DFT results

We ran r²SCAN on B27 titanium monosilicide (+3% uniaxial strain along [010], other dimensions held) (remark: doubtful) and found that its DOS within ~0.2 eV of EF is 0.281 states/eV per atom.
We ran LDA on LaYO3 (P-3m1) and found that its lowest Γ-point phonon frequency excluding acoustic modes (imaginary reported as negative) is 75.22 cm⁻¹, its average electronic part of the relative permittivity is 4.756, its isotropically averaged refractive index n(λ → ∞) is 2.181 and its ne − no is -0.015.
When PbTiO2Se (P4mm) is calculated with MS2 (remark: doubtful: it includes the strain energy of another functional's geometry), the E_form is -1.81 eV/atom.
We ran PET-OMat-S (machine-learned potential) on RuRhAl2 (No. 123) and found that its E_form is -0.90 eV/atom.
When BaLa2Ni2O7 (No. 139) is calculated with r²SCAN, the maximum local spin moment is 1.110 μB.
When K2HgTiTe4 (No. 121) (-3% biaxial strain in the (001) plane) is calculated with HSE06, the calculated energy band gap is 1.87 eV.
We ran EAM (force field) on γ-titanium monoaluminide and found that its volume per atom is 17.4 A^3/atom.
When SnSiO4 (C2) (at 3 GPa) is calculated with PBE0@PBE, the calculated direct gap Eg,dir is 5.398 eV.
We ran PBEsol on a 2D sheet of Hf2TiS6 (+0.5% biaxial strain in its plane) and found that its calculated energy band gap is 0.56 eV.
When Cs2AgYCl6 (No. 225) is calculated with SevenNet-l3i5 (machine-learned potential), the incompressibility is 22 GPa.
We ran GW (G0W0@PBE) on Bi2O2Se (bismuth oxyselenide) (No. 139) (+1.5% uniaxial strain along [001]) and found that its calculated energy band gap is 1.14 eV.
We ran MACE-MPA-0 (machine-learned potential) on FeCo3PtNi3 (No. 115) and found that its polycrystalline shear modulus in the Voigt-Reuss-Hill approximation is 104.9 GPa, its E_Hill is 269.3 GPa, its elastic constant C11 is 300.2 GPa, its elastic constant C12 is 154.8 GPa, its elastic constant C13 is 166.1 GPa and its elastic constant C33 is 298.5 GPa.
When rutile (titanium(IV) oxide) (at 12 GPa) is calculated with PBEsol, the mh* (harmonic average over directions) is 2.267 m_e. In experiments on TiO2 (anatase, I41/amd) at ambient pressure, the hole mass is 0.8 m_e.
When WMoO4 (No. 187) is calculated with PBE+D3(BJ), the a is 2.823 Å, the c lattice constant is 10.00 Å, the density is 8.271 g cm⁻³, the mean nearest-neighbor separation is 2.043 Å, the shortest Mo nearest-neighbour distance is 2.038 Å and the longest Mo–X distance (X = first-shell neighbor) is 2.038 Å.
We ran PBE+D3(BJ) on VW2MoS8 (No. 156) (at 1.5 GPa) and found that its DOS within ~0.4 eV of EF is 0.163 states/eV per atom, its spin polarization near the Fermi level is -21.09 % and its maximum local spin moment is 0.665 μB.
We ran PBE on Li2PbNb2O7 (No. 139) and found that its mh* (harmonic average over directions) is 1.097 m_e.
When GeSi2O6 (No. 5) (-2.4% uniaxial strain along [001], other dimensions held) is calculated with PW91, the CBM effective mass is 0.57 m_e.
We ran GLLB-SC on Ge3Si3N8 (R3) (+4.5% shear strain between [0001] and [11-20]) (remark: doubtful) and found that its mh* (harmonic average over directions) is 1.393 m_e.
We ran GFN1-xTB (tight binding) on WMoSe4 (No. 187) (-2.25% uniaxial strain along [0001]) and found that its volume per atom is 19.0 A^3/atom.
We ran r²SCAN on GaAl3N4 (No. 6) and found that its static dielectric constant κ is 8.5.
We ran PET-OMAD-S (machine-learned potential) on ZrTaSi2 (No. 38) (remark: without LO-TO splitting) and found that its highest optical phonon frequency at Γ is 377 cm⁻¹.
When V2Se3Te (No. 156) is calculated with PBE, the DOS within ~0.4 eV of EF is 0.617 states/eV per atom, the spin polarization near the Fermi level is -5.24 % and the maximum local spin moment is 0.729 μB.
We ran PBEsol on NbWCo4 (No. 216) and found that its total magnetic moment per atom is 0.13 μB per atom.
We ran rev-vdW-DF2 on SnZn2Se2Te (No. 156) and found that its E_form is -0.36 eV/atom.